PBE+D3(BJ) gives cupric oxide (space group P4_2/mmc, tetragonal) (P = 2 GPa) a D(E) averaged from about 0.2 eV below to about 0.2 eV above EF of 0.553 states/eV per atom and an average Fermi velocity of 2.999 10⁵ m/s.